Computed values

c-silicon, defect pair of a substitutional gallium atom and a substitutional nitrogen atom, C3v-symmetric defect, net charge 0 by r²SCAN => N–Si separation averaged over 3 neighbours of the defect's nitrogen atom (64-site supercell, single-k-point sampling) 1.880 Å, net μ_spin 0 Bohr magnetons